r²SCAN+rVV10 gives the reaction Si-O + HBr → Si-Br + H-O of one molecule with one Si-O bond in SiO2 glass of ordinary density modelled by the bond-switching method (at one 1.62 Å bond picked for a low transition state, with the attacked Si bonded to 4 O, and the leaving O to 2 Si at an angle of 122° to the bond) (remark: the glass is a bond-switching model) a ΔE_ZPE (free gas + empty glass → pre-reactive complex) of 0.05 eV. r²SCAN+rVV10 gives the reaction Si-O + HF → Si-F + H-O of one molecule with one Si-O bond in amorphous-phase La2Si2O7 (at one 1.61 Å bond picked as typical, with the attacked Si bonded to 4 O, and the leaving O to 1 Si and 3 La at angles of 94°, 96° and 145° to the bond) (remark: a learned potential made the glass; other bonds change too) a ΔE_ZPE (free gas + empty glass → pre-reactive complex) of 0.05 eV.